DFT results

We ran PBEsol ΔSCF on r2SCAN+rVV10 geometries on a surface Ru atom (bonded to 6 Al and 4 Ru, and to O of the adsorbate; 0.1 Å above the adsorbate-free surface's top heavy atom) beside intact adsorbed iPrOH on bare RuAl(110) (coverage 1.00 per nm²) (remark: its lab check passed, but had no case like this) and found that its Ru 3d5/2 CLS relative to the substrate component is 0.13 eV.